First-principles data

According to HSE06, Mg4Rh5Zn in P4/mmm has a density of states within about 0.2 eV of the Fermi level of 0.361 states/eV per atom.
At the SOGGA level, the (100) surface of FeRh2Sn in I4/mmm (8.2 Å film) shows a calculated band gap of 0.00 eV.